Computed values

Calculations on a top Al atom (originally bonded to 6 F) carrying 3 tfac (the surface has 3 F fewer; tfac = trifluoroacetylacetonate) on sixfold-coordinated site on the α-AlF3 (01-12) surface (cell area 1.92 nm²) with r2SCAN+rVV10 (remark: a state may be metastable) yield a Bader charge q of the aluminum atom of 2.64 e, a total net charge on the ligands (Bader) of -2.53 e, an outward displacement Δz of the aluminum atom of 1.76 Å, a shortest bond length between the Al atom and the surface of 1.75 Å and a number of remaining Al–surface bonds of 2.
Calculations on a top Al atom (originally bonded to 3 O) carrying 3 OiPr (the surface has 3 H on its O atoms) on clean (0001)-oriented α-Al2O3 slab (cell area 1.37 nm²) with r2SCAN+rVV10 yield a Bader charge q of the aluminum atom of 2.60 e, a total net charge on the ligands (Bader) of -2.59 e, an outward displacement Δz of the aluminum atom of 1.12 Å, a shortest bond length between the Al atom and the surface of 1.93 Å and a number of remaining Al–surface bonds of 3.